First-principles data

magnesium indium sulfide Mg2In2S5 (#156)
functional: r2SCAN+rVV10
magnetic moment: 0.00 Bohr magnetons per atom

SrNiTeO6 (#149)
functional: r²SCAN
magnetic moment: 0.00 Bohr magnetons per atom

Mo31SiS64 (#187)
functional: r2SCAN+rVV10
magnetic moment: 0.00 Bohr magnetons per atom

Sc4SeS4 (I4/m)
functional: r²SCAN
magnetic moment: 0.00 Bohr magnetons per atom

intermetallic SmRhIn (#189)
functional: r²SCAN
remark: 4f moments left out
magnetic moment: 0.00 Bohr magnetons per atom

Nb3Ga (P42/n)
functional: PBEsol
magnetic moment: 0.00 Bohr magnetons per atom

intermetallic Fe2CoAl4 (#139)
functional: r²SCAN
magnetic moment: 0.31 Bohr magnetons per atom

barium niobium oxide Ba4Nb2O9 (#174)
functional: r²SCAN
magnetic moment: 0.00 Bohr magnetons per atom

epsilon-GaSe
functional: r2SCAN+rVV10
magnetic moment: 0.00 Bohr magnetons per atom

beta-GaS
functional: r2SCAN+D4
magnetic moment: 0.00 Bohr magnetons per atom

magnesium cadmium zinc sulfide Mg2CdZn2S5 (#119)
functional: r²SCAN
magnetic moment: 0.00 Bohr magnetons per atom

cesium strontium chloride Cs2Sr3Cl8 (#12)
functional: r2SCAN+rVV10
magnetic moment: 0.00 Bohr magnetons per atom

scandium thallium carbide Sc9Tl3C2 (#164)
functional: r2SCAN+rVV10
magnetic moment: 0.00 Bohr magnetons per atom

intermetallic Cu8Al (#139)
functional: r²SCAN
magnetic moment: 0.00 Bohr magnetons per atom

zinc molybdenum oxide ZnMoO4 (#13)
functional: r2SCANh
magnetic moment: 0.00 Bohr magnetons per atom

sodium barium tantalum oxide NaBa2Ta3O9 (#164)
functional: r2SCAN+rVV10
magnetic moment: 0.00 Bohr magnetons per atom